Computed values

1. Si on Hf's site in a stack of amorphous HfO2 between TaN(001) electrodes, 2.4 Å from the electrode's outer plane at interface 1, at a site bonded to 1 N + 6 O, 8.0×10¹³ per cm²: HSE06 (remark: one site in one model) number of Bader electrons that the electrode gains from the defect 1.35, Bader charge of the Si atom 3.25 e
2. AlB2-type zirconium boride in P6/mmm, r2SCAN lattice parameters and atomic positions: r2SCAN + Boltzmann transport with a constant mean free path (remark: this method missed its lab check) apparent carrier density from the size of the mean Hall coefficient at 295 K 0.371 ×10²² cm⁻³, Hall mobility at 295 K per nm of mean free path 7.34 cm²/(V s)
3. unsupported (001) nanosheet comprising 2 cationic layers of orthorhombic Pca21-Hf0.5Zr0.5O2, polar c axis, alternating Hf/Zr layers, bare surfaces named for the polarization before relaxation: r2SCAN+rVV10 (remark: not checked against measurements; the film left that phase as it relaxed, and what it became depends on the search) excess energy per surface area (mean of both faces, relative to the crystal) 1.632 J/m², energy relative to the bulk monoclinic (P21/c) phase 1386.5 meV per cation, vacuum level at the polarization's positive face minus that at its negative face 0.00 eV
4. SiN adsorbate on the aluminum-terminated (001) face of θ-CuAl2: rev-vdW-DF2 net Bader charge on the adsorbate -2.25 e, work function change on adsorption (one adsorbate per 1.46 nm²) 0.09 eV, highest harmonic wavenumber of the adsorbate 711 cm-1